Simulation summary

DFT (PBE) gives Ga2B2Sb3P [Fmm2] a formation enthalpy of 0.18 eV/atom.
optB88-vdW gives the Ga_Si defect in PdSi (palladium monosilicide) [P2₁3, no. 198] (substituted fraction x = 1/16) an electronic density of states near the Fermi level (within about 0.4 eV) of 0.358 states/eV per atom.
r2SCAN meta-GGA predicts that the Sb_P defect in a sheet of P (elemental phosphorus) (in-plane strain εxx = εyy = +0.8%, 3.12% Sb) has a calculated largest eigenvalue gap in the neighborhood of the Fermi level of 1.106 eV and a calculated E_gap (HOMO-LUMO) of 1.106 eV.
rSCAN gives the P_O defect (next to 2 Al and 1 Sn) in Al₂Ga₂O₈Sn [C2/m, no. 12] (dopant: P, 6.25%) a maximum local spin moment of 0.378 μB.
DFT (PBEsol) predicts that a (010)-oriented surface of GeHfO₇Sc₂ [Cm, no. 8] (t_film = 4.4 Å) has a calculated Eg^dir of 3.427 eV.
MACE-MPA-0+D3(BJ) (machine-learned potential) predicts that the (001) surface of BaCO3 [Pnma] (13.3 Å film) has a surface energy σ of 0.74 J/m^2.
r2SCAN meta-GGA gives MoSi [P2₁3, no. 198] (remark: doubtful: the average over energy may be far from the value at the Fermi level itself, and can even change the other way) an electronic density of states near the Fermi level (within about 0.4 eV) of 0.607 states/eV per atom.
DFT (PBEsol) gives a film, in (100) orientation, of MoSi₄W (thickness ≈ 9 Å, indexed as {110} in the underlying tetragonal cell, Ta substituted for the outermost Mo) an electronic density of states near the Fermi level (within about 0.2 eV) of 0.530 states/eV per atom.